First-principles data

RPBE on rescaled r2SCAN geometries predicts that a free-standing (100) nanofilm (thickness 2.9 nm) of TaC (#225) (thickness of 13 atomic planes) has a DOS at EF of 0.312 states/(eV atom). r²SCAN predicts that a free-standing (101) nanofilm (thickness 0.81 nm) of HfAl3 (#139) (D0₂₂ phase, N = 9 layers, Al-terminated both sides, cut at 0.90 Å above the next Al layer) (remark: partly reconstructed from the ideal cut) has a DOS at EF of 0.205 states/(eV atom). RPBE on rescaled r2SCAN geometries predicts that an isolated [111] wire in vacuum, 0.87 nm in diameter, of RuSi (#221) (24 atoms/cell, cell formula Ru12Si12) has a DOS at EF of 0.740 states/(eV atom). r2SCAN on PBEsol geometries gives amorphous Ru24W36C40 (melt-quenched) (remark: some light atoms bonded to each other; not fully relaxed; a learned potential made the glass) a density of states at the Fermi energy N(EF) of 0.46 states/(eV atom). GGA-PBEsol predicts that randomly placed Co atoms on Cu sites in Cu (Fm-3m) (2.9 per 100 lattice sites, begun with parallel moments) (remark: a cell was relaxed with other moments than it ended with) has a DOS at EF of 0.35 states/(eV atom). RPBE on rescaled r2SCAN geometries gives a free-standing 1 nm diameter [0001] nanowire of Re (P63/mmc) (24 atoms per repeat) a DOS at EF of 1.12 states/(eV atom). LDA on PBEsol geometries predicts that a random distribution of Si on the Al sublattice of AlRh (#221) (11.8 defects per 100 lattice sites, i.e. 24% of the Al sublattice) (remark: a cell changed shape, which a film might not allow) has a DOS at EF of 0.46 states/(eV atom). LDA on PBEsol geometries predicts that a random distribution of In on the Ru sublattice of Ru (#194) (concentration of 12.0 per 100 host sites) has a DOS at EF of 0.90 states/(eV atom). RPBE on rescaled r2SCAN geometries predicts that an isolated [0001] wire in vacuum, 0.79 nm in diameter, of Ta2N (#164) (18 atoms/cell, cell formula Ta12N6) has a DOS at EF of 0.424 states/(eV atom). r2SCAN on rescaled PBEsol geometries predicts that a free-standing (111) nanofilm (thickness 1.13 nm) of Pt (#225) (5 atomic planes, ordered array of 7.5 O adatoms per nm² on the upper surface) has a DOS at EF per conductor atom of 1.59 states/(eV atom). r²SCAN predicts that a free-standing (001) nanofilm (thickness 2.95 nm) of NbAs (#109) (non-symmetric slab, 20 layers of atoms, niobium-terminated upper face decorated with ordered hydrogen adatoms at an areal density of 8.3 nm⁻²) (remark: magnetic here, unlike the bulk, perhaps spuriously; its moments are unsure; functionals differ widely on its moments; not relaxed again in its lowest spin state; another spin state competes) has a DOS at EF per conductor atom of 0.189 states/(eV atom). PBEsol on rescaled r2SCAN geometries predicts that a free-standing (100) nanofilm (thickness 1.22 nm) of AlPt (#198) (10 atomic planes, top and bottom both Al/Pt-terminated, each 0.92 Å from the next Al/Pt layer inward as cut, ordered overlayer of 4.2 H adatoms per nm² on the upper surface) has a DOS at EF per conductor atom of 0.233 states/(eV atom). GGA-PBEsol gives randomly placed Zr atoms on Sc sites in Al3Sc (Pm-3m) (5.8 per 100 lattice sites, or 23% of the Sc sites) a DOS at EF of 0.33 states/(eV atom). PBEsol on rescaled r2SCAN geometries predicts that an isolated [100] wire in vacuum, 0.83 nm in diameter, of Ta2Si (#140) (21 atoms/cell, cell formula Ta14Si7) (remark: functionals differ widely on its moments) has a DOS at EF of 0.482 states/(eV atom). r2SCAN on PBEsol geometries predicts that Co35Mo65 (amorphous) (melt-quenched, aligned starting moments) (remark: this functional tends to overestimate metals' moments; a learned potential made the glass) has a density of states at the Fermi energy N(EF) of 0.93 states/(eV atom). RPBE on rescaled r2SCAN geometries gives an isolated [110] wire in vacuum, 2.05 nm in diameter, of Au (#225) (55 atoms in one repeat length) a DOS at EF of 0.302 states/(eV atom).